Formula & System & Functional & Remark & EB(O 1s) − ⟨EB(O 1s, defect-free film)⟩ [eV] \\
\hline
low-density a-InGaZnO₄ model with ρ = 5.24 g·cm⁻³ & O atom (neighbours Ga at 1.84 Å (which has 4 O), Ga at 1.89 Å (4 O), Zn at 2.01 Å (5 O); 2.53 Å from the defect) at an O vacancy holding one H (charge -1; as H on metal; the missing O was bonded to 2 In and 1 Ga; nearest metals In at 1.6 Å, In at 2.0 Å, In at 2.9 Å, In at 3.5 Å and Ga at 3.5 Å) & HSE06 ΔSCF on r2SCAN geometries & not checked against measurements; a learned potential made the glass; metals trap two of the electrons, and in HSE06 such forms are almost never as stable as charge +1; without the cell's charged background, about 0.2 eV higher per unit of positive charge & 0.18 \\